At the r2SCAN level, the (100) surface of Sc6Sn2O [Fm-3m] (ending in Sc2Sn2 over Sc4O) shows a work function Φ of 3.47 eV.